Simulation summary

At the PBEsol+DMFT level, RbCuAlF6 (P312) shows a largest screened d-shell local moment in the paramagnetic phase of 0.961 μ_B and a largest instantaneous d-shell magnetic moment of 0.980 μ_B.
At the PBEsol+DMFT level, Ni6Al5Ge (Cmmm) shows a largest screened d-shell local moment in the paramagnetic phase of 0.034 μ_B, a largest instantaneous d-shell magnetic moment of 0.932 μ_B and a QP mass enhancement of 1.147.
According to PBEsol+DMFT, BaSrYFeO6 (F-43m) has a largest screened d-shell local moment in the paramagnetic phase of 2.902 μ_B and a largest instantaneous d-shell magnetic moment of 3.162 μ_B.
According to PBEsol+DMFT, HfZr2Ni4Ge4 (Immm) has a largest screened d-shell local moment in the paramagnetic phase of 0.059 μ_B, a largest instantaneous d-shell magnetic moment of 1.001 μ_B and a QP mass enhancement of 1.199.